When ordered YTa$_{0.5}$Nb$_{0.5}$O$_4$ (C2) is calculated with r²SCAN+D3(BJ)-ATM, the mean electron mass is 3.15 electron masses.

When a sheet of gamma-InSe (R3m) (3 layers) is calculated with PBE+D3(BJ), the mean electron mass is 0.14 electron masses.